First-principles data

| crystal | symmetry | system | experiment | theory | remark | ionization energy [eV] |
|---|---|---|---|---|---|---|
| GaAlNAs (11-20) | P3m1 | 5.3 Å slab | - | PBE | - | 4.99 |
| zinc monoxide (ZnO) | - | (10-10)-oriented film, around 11 angstroms thick, outermost zinc swapped out for magnesium | - | PBEsol | - | 5.14 |
| RbInTe2 | - | (101)-oriented film, film thickness ~8 Å | - | rVV10 | - | 4.68 |
| zinc-blende indium monoantimonide (110) | F-43m | 13.8 Å slab | ionisation energy = 4.77 eV (single crystal, (110) face, 300 K, p-type, 5e14 cm-3, photoelectric emission) | HSE06 | - | 4.89 |
| TiSiC2 (11-20) | P3m1 | 9.7 Å slab | - | RPBE | - | 4.10 |
| GaAl3P3As (11-20) | R3m | 9.7 Å slab | - | HSE06 | - | 5.96 |
| TiWO5 (100) | Pmn21 | 5.7 Å slab | - | r2SCAN | - | 7.42 |
| GeSiN2O | Cc | (010) surface, 8.6 Å film | - | HSE06@PBE | - | 7.47 |
| SnPtTe4 (110) | Imma | 11.4 Å slab | - | r2SCAN | - | 4.98 |
| CsRbF2 (11-20) | R-3m | 8.4 Å slab | - | WC | - | 4.89 |
| GeSSe | P3m1 | isolated sheet, 1L | - | PBE+D3(BJ) | doubtful | 5.56 |
| rock-salt calcium monoselenide (110) | - | 10.5 Å slab | - | PBEsol | - | 4.27 |
| hafnium(IV) sulfide (HfS2) | - | isolated sheet | - | MS2 | - | 6.70 |
| MgZnO2 (11-20) | P3m1 | 4.9 Å slab | - | HSE06@PBE | - | 7.12 |
| Si4H | - | sheet, with F for the outermost H | - | HSE06@PBE | - | 6.94 |
| 1T-hafnium(IV) selenide | P-3m1 | isolated sheet, 2-layer | - | revPBE | - | 5.50 |